{"formula": "Zr2Ru3Si", "sg": "#164", "xc": "HSE06", "remark": "doubtful: it includes the strain energy of another functional's geometry", "mixing energy relative to RuSi and RuZr in the Pm-3m structure [meV/atom]": -53.60}